Calculated properties

wurtzite AlN, Ca$_{\mathrm{Al}}$–Ga$_{\mathrm{Al}}$ complex, q = 0, S = 1/2, approximately C1 symmetry / PBEsol on HSE06 geometries / net spin on all the Al atoms 0.01 electrons / net spin on all the Ca atoms 0.05 electrons / net spin on all the Ga atoms 0.00 electrons / net spin on all the N atoms 0.94 electrons
MoF6 adsorbed on hydroxylated monoclinic HfO2(001), with 7.6 bridging OH per nm², coverage 0.95 per nm², reacted: split into MoOF5 (with O from the surface, on Hf) and F (on Hf), 1 Mo-F bond opened / HSE06-D3//r2SCAN+rVV10 (remark: not checked against measurements; other products may be lower) / reactive adsorption energy from the gas (negative if exothermic) -3.19 eV